{"formula": "Ag2GeSSe2", "sg": "Cmc21", "case": "+2.4% biaxial strain in the (001) plane", "xc": "PET-OMAD-S (machine-learned potential)", "E(ε) − E(0) [meV/atom]": 6.900, "mean in-plane stress σ∥ (positive = tensile) [GPa]": 1.839}
{"formula": "Co2CrGaO6", "sg": "R3", "case": "(0001)-plane biaxial strain: -0.8%", "xc": "vdW-DF-C09", "largest atomic spin magnetic moment [μB]": 2.422}
{"formula": "Al5Ga3P6Sb2", "sg": "Cm", "xc": "HSE06", "calculated smallest valence-to-conduction band gap at the same k-point [eV]": 1.118}
{"formula": "SnZnSSe", "sg": "R3m", "xc": "PET-MAD-S 1.6 (machine-learned potential)", "ΔHf [eV/atom]": -0.54}